formula & case & functional & remark & result \\
\hline
peroxide defect formed by hole self-trapping (charge state +2) in amorphous In-Ga-Zn-O (In:Ga:Zn = 1:1:2) & localized within a few Å of an O site at the valence band maximum, originally coordinated by two Zn (1.82, 1.91 Å) and one In (2.14 Å), Fermi level at the CBM, referenced to the pristine film & HISS & a learned potential made the glass; not checked against measurements, and a related check on crystals missed; one site in one model & formation energy (charge +2) 4.55 eV \\
diamond (carbon) & Zn in an interstitial position (Zn(i)), at the global minimum of its migration energy profile & hybrid DFT (HSE06) & the same calculation in r2SCAN missed its lab check & isotropic principal value of the elastic dipole (positive if it expands the crystal) (charge +2, Fermi level at the valence band top) 46.5 eV \\